Simulation summary

crystal & case & method & remark & segregation energy relative to a substitutional site in bulk NiAl (negative = favorable segregation) [eV] \\
\hline
substitutional Zr on the Al sublattice at the Σ9 (221)/[1-10] STGB in CsCl-type NiAl & replacing Al at the most compressed boundary site, coverage of one solute atom per 0.74 nm² & r2SCAN & not checked against measurements & -0.64 \\